Compound	System	Theory	Remark	Result
amorphous Ta2O5 (4.7 OH per nm²) after chemisorption of MoO2(acac)2 as O-MoO2(acac)* at O-H* sites with release of acetylacetone (Hacac)	reaction MoO2(acac)* + H2 → MoHO2* + Hacac, 1.27 nm² cell	r2SCAN+rVV10	one patch of a glass that a learned potential made; the precursor's own reaction is doubtful; the reference surface relaxed to a lower form; the slab has a lower form	H-O distance at the transition state (a bond that the reaction forms) 1.34 Å; Mo-H distance at the transition state (a bond that the reaction forms) 1.96 Å; H-H distance at the transition state (a bond that the reaction breaks) 0.91 Å; Mo-O distance at the transition state (a bond that the reaction breaks, shorter of two) 1.98 Å; Mo-O distance at the transition state (a bond that the reaction breaks, longer of two) 3.17 Å; lower bound on the transition state's imaginary frequency 774 cm-1
SiOCH model surface of methylated a-SiO2 (2.8 Si-CH3/nm², 1.4 OH/nm²)	reaction C4H7O2* + H2 → nPrCOOH + H* at a full inhibitor layer of butanoic acid (bound by nPrCOOH + OH* → C4H7O2* + H2O; 0.7 per nm²), 1.45 nm² cell	r2SCAN+rVV10	one patch of a glass that a learned potential made; the slab may have a lower form	H-O distance at the transition state (a bond that the reaction forms) 1.16 Å; H-Si distance at the transition state (a bond that the reaction forms) 1.65 Å; H-H distance at the transition state (a bond that the reaction breaks) 1.05 Å; O-Si distance at the transition state (a bond that the reaction breaks) 1.78 Å; lower bound on the transition state's imaginary frequency 574 cm-1; zero-point correction to the transition-state energy (relative to the separated reactants) 0.17 eV
OH-covered m-HfO2(-111) (terminal hydroxyls: 2.3 nm⁻², bridging hydroxyls: 2.3 nm⁻²)	reaction C4H9S* → C4H8 + S* + H* at a full inhibitor layer of butanethiol (bound by BuSH + OH* → C4H9S* + H2O; 3.8 per nm²), 1.31 nm² cell	r2SCAN+rVV10	-	H-O distance at the transition state (a bond that the reaction forms) 1.21 Å; S-C distance at the transition state (a bond that the reaction breaks) 2.63 Å; C-H distance at the transition state (a bond that the reaction breaks) 1.45 Å; lower bound on the transition state's imaginary frequency 1195 cm-1
amorphous MoO3 slab with a surface OH density of 4.1 per nm², modeling the native oxide on molybdenum	reaction C2H5O* + H2 → EtOH + H* at a full inhibitor layer of ethanol (bound by EtOH + OH* → C2H5O* + H2O; 3.4 per nm²), 1.46 nm² cell	r2SCAN+rVV10	one patch of a glass that a learned potential made	H-O distance at the transition state (a bond that the reaction forms) 1.12 Å; H-Mo distance at the transition state (a bond that the reaction forms) 1.94 Å; H-H distance at the transition state (a bond that the reaction breaks) 1.11 Å; O-Mo distance at the transition state (a bond that the reaction breaks, shorter of two) 2.17 Å; O-Mo distance at the transition state (a bond that the reaction breaks, longer of two) 2.64 Å; lower bound on the transition state's imaginary frequency 320 cm-1
AlN(0001), with NH2 on three in four of the top Al atoms and NH3 on the rest, carrying the product of N-H* + MoO2(acac)2 → N-MoO(OH)(acac)2*	reaction MoO(OH)(acac)2* + H2 → (MoO(OH)(acac)2·H2)* (with its H-H bond parted), 1.00 nm² cell	r2SCAN+rVV10	the polar slab has an unscreened field; the precursor's own reaction is doubtful; the reference surface relaxed to a lower form	H-O distance at the transition state (a bond that the reaction forms, shorter of two) 1.21 Å; H-O distance at the transition state (a bond that the reaction forms, longer of two) 1.35 Å; H-H distance at the transition state (a bond that the reaction breaks) 1.10 Å; lower bound on the transition state's imaginary frequency 1510 cm-1
amorphous TiO2 with an OH density of 4.1 nm⁻² and an adsorbed O-Mo(CO)3(cht·H)* left by O-H* + Mo(cht)(CO)3	reaction Mo(CO)3(cht·H)* + H2 → MoH(CO)3(cht·H)* + H* (with that H on an atom that held the fragment), 1.46 nm² cell	r2SCAN+rVV10	one patch of a glass that a learned potential made	H-O distance at the transition state (a bond that the reaction forms) 1.32 Å; Mo-H distance at the transition state (a bond that the reaction forms) 1.91 Å; H-H distance at the transition state (a bond that the reaction breaks) 0.96 Å; lower bound on the transition state's imaginary frequency 949 cm-1
pristine C54-TiSi2(001)	reaction C4H10O3P* + H2 → BuPO3H2 + H* at a full inhibitor layer of butylphosphonic acid (bound by BuPO3H2 → PC4H10O3* + H*; 3.8 per nm²), 1.57 nm² cell	r2SCAN+rVV10	the slab has a lower form	H-O distance at the transition state (a bond that the reaction forms) 1.25 Å; H-H distance at the transition state (a bond that the reaction breaks) 0.96 Å; O-Ti distance at the transition state (a bond that the reaction breaks, shorter of two) 1.91 Å; O-Ti distance at the transition state (a bond that the reaction breaks, longer of two) 3.71 Å; lower bound on the transition state's imaginary frequency 646 cm-1; zero-point correction to the transition-state energy (relative to the separated reactants) 0.09 eV
amorphous WO3 with 4.1 OH per nm² (a model of tungsten's native oxide), carrying the product of O-H* + Ru(EtCp)(NC4H4) → O-Ru(EtCp)* + pyrrole	reaction Ru(EtCp)* + H2 → RuH(EtCp)* + H* (with that H on an atom that held the fragment), 1.46 nm² cell	r2SCAN+rVV10	one patch of a glass that a learned potential made; the reference surface relaxed to a lower form	H-O distance at the transition state (a bond that the reaction forms) 1.08 Å; Ru-H distance at the transition state (a bond that the reaction forms) 1.69 Å; H-H distance at the transition state (a bond that the reaction breaks) 1.30 Å; lower bound on the transition state's imaginary frequency 598 cm-1; zero-point correction to the transition-state energy (relative to the separated reactants) 0.08 eV
disordered RuO2 layer on Ru(0001), with 3.8 OH per nm² (a model of ruthenium's native oxide)	reaction Ru(chd)(CO)3 → C9H7O3Ru* + H* (by C-H scission; Ru(chd)(CO)3 = tricarbonyl(1,3-cyclohexadiene)ruthenium), 1.57 nm² cell	r2SCAN+rVV10	one patch of a glass that a learned potential made	H-O distance at the transition state (a bond that the reaction forms) 1.29 Å; C-H distance at the transition state (a bond that the reaction breaks) 1.33 Å; lower bound on the transition state's imaginary frequency 1573 cm-1
NH-terminated TiN(111) (a full NH monolayer on the sites of the next N layer)	reaction N-H* + Hf(OtBu)4 → N-Hf(OtBu)3* + tBuOH (Hf(OtBu)4 = tetrakis(tert-butoxo)hafnium), 1.47 nm² cell	r2SCAN+rVV10	the saddle covers only part of the step	H-O distance at the transition state (a bond that the reaction forms) 2.03 Å; Hf-N distance at the transition state (a bond that the reaction forms) 3.07 Å; N-H distance at the transition state (a bond that the reaction breaks) 1.02 Å; Hf-O distance at the transition state (a bond that the reaction breaks) 2.02 Å; lower bound on the transition state's imaginary frequency 46 cm-1; zero-point correction to the transition-state energy (relative to the separated reactants) 0.08 eV
OH-terminated amorphous Al2O3 (7.2 OH per nm²) carrying O-Ru(C5H5)* formed via O-H* + RuCp2 → O-Ru(C5H5)* + CpH	reaction Ru(C5H5)* + H2 → RuH(C5H5)* + H* (with that H on an atom that held the fragment), 1.11 nm² cell	r2SCAN+rVV10	one patch of a glass that a learned potential made; the slab has a lower form	H-O distance at the transition state (a bond that the reaction forms) 1.23 Å; Ru-H distance at the transition state (a bond that the reaction forms) 1.71 Å; H-H distance at the transition state (a bond that the reaction breaks) 1.11 Å; lower bound on the transition state's imaginary frequency 879 cm-1; zero-point correction to the transition-state energy (relative to the separated reactants) 0.08 eV
Cu2O(100) with 5.6 bridging OH per nm² (a model of copper's native oxide), carrying the product of O-H* + MoOF4 → O-MoOF3* + HF	reaction MoOF3* + H2 → MoHF3(OH)*, 1.43 nm² cell	r2SCAN+rVV10	the precursor's own reaction is doubtful	H-O distance at the transition state (a bond that the reaction forms) 1.15 Å; Mo-H distance at the transition state (a bond that the reaction forms) 1.86 Å; H-H distance at the transition state (a bond that the reaction breaks) 1.20 Å; lower bound on the transition state's imaginary frequency 1246 cm-1
hydroxylated wurtzite ZnO(0001), with 5.6 bridging OH per nm²	reaction C3H9OSi* + H* → C3H10OSi at a full inhibitor layer of (dimethylamino)trimethylsilane (bound by SiMe3(NMe2) + H* → SiC3H9* + C2H7N; 2.8 per nm²), 1.44 nm² cell	r2SCAN+rVV10	the polar slab has an unscreened field; the saddle may be that of another motion	H-O distance at the transition state (a bond that the reaction forms) 0.97 Å; O-H distance at the transition state (a bond that the reaction breaks) 3.24 Å; O-Zn distance at the transition state (a bond that the reaction breaks, shorter of two) 2.17 Å; O-Zn distance at the transition state (a bond that the reaction breaks, longer of two) 4.07 Å; lower bound on the transition state's imaginary frequency 142 cm-1; zero-point correction to the activation barrier -0.01 eV
β-Si3N4(0001) with 6.0 OH and 6.0 NH per nm², carrying the product of O-H* + Ru(EtCp)(dmpd) → O-Ru(EtCp)* + Hdmpd	reaction Ru(EtCp)* + H2 → RuH(EtCp)* + H* (with that H on an atom that held the fragment), 1.50 nm² cell	r2SCAN+rVV10	the reference surface relaxed to a lower form; the slab has a lower form	H-O distance at the transition state (a bond that the reaction forms) 1.28 Å; Ru-H distance at the transition state (a bond that the reaction forms) 1.72 Å; H-H distance at the transition state (a bond that the reaction breaks) 1.10 Å; lower bound on the transition state's imaginary frequency 1152 cm-1; zero-point correction to the transition-state energy (relative to the separated reactants) 0.10 eV
hydroxylated h-La2O3(0001) with 10.0 OH nm⁻²	reaction O-H* + RuO4 → O-RuO3(OH)*, 1.20 nm² cell	r2SCAN+rVV10	the slab has a lower form; the surface has many forms, and lower ones may exist	H-O distance at the transition state (a bond that the reaction forms) 1.15 Å; Ru-O distance at the transition state (a bond that the reaction forms) 1.88 Å; O-H distance at the transition state (a bond that the reaction breaks) 1.26 Å; lower bound on the transition state's imaginary frequency 474 cm-1
4H-SiC(0001) surface with one OH group bonded to each topmost Si	reaction O-H* + Hf(OtBu)4 → O-Hf(OtBu)3* + tBuOH (Hf(OtBu)4 = tetrakis(tert-butoxo)hafnium), 1.80 nm² cell	r2SCAN+rVV10	on the hexagonally stacked one of this polytype's two terraces	H-O distance at the transition state (a bond that the reaction forms) 1.41 Å; Hf-O distance at the transition state (a bond that the reaction forms) 2.27 Å; O-H distance at the transition state (a bond that the reaction breaks) 1.07 Å; Hf-O distance at the transition state (a bond that the reaction breaks) 2.12 Å; lower bound on the transition state's imaginary frequency 66 cm-1; zero-point correction to the transition-state energy (relative to the separated reactants) 0.02 eV
clean Cu(111) surface	reaction C3H7O* + H2 → iPrOH + H* at a full inhibitor layer of isopropanol (bound by iPrOH → C3H7O* + ½ H2; 3.4 per nm²), 1.48 nm² cell	r2SCAN+rVV10	-	H-O distance at the transition state (a bond that the reaction forms) 1.33 Å; H-H distance at the transition state (a bond that the reaction breaks) 0.95 Å; O-Cu distance at the transition state (a bond that the reaction breaks, shortest of 3) 2.07 Å; O-Cu distance at the transition state (a bond that the reaction breaks, longest of 3) 2.89 Å; lower bound on the transition state's imaginary frequency 849 cm-1; zero-point correction to the transition-state energy (relative to the separated reactants) 0.07 eV